DFT results

formula	space group	system	functional	ionized P defect formation energy at EF = E_CBM [eV]
Ba4Zn4Ge19	#217	P-for-Ge substitution	derived from HSE06, and from a hydrogen-like model (on r²SCAN's band mass), and from the study of a defect (r²SCAN, against HSE06's band edges)	0.03